[DFT-r2SCAN] PtO2F (C2221) (remark: without LO-TO splitting): ω_max(Γ) = 1005 cm⁻¹